Calculated properties

crystal  case  theory  remark  energy relative to O on the surface [eV]
subsurface O_i beneath Co/Si-terminated CoSi2(110)  the most weakly bound atom of an adsorbed layer of 4.9 O atoms/nm² (4 per cell), with the others left on the surface, most stable site 2.15 to 4.3 Å deep  RPBE on rescaled rev-vdW-DF2 geometries  the same calculation in rev-vdW-DF2 missed its lab check on pure metals  2.47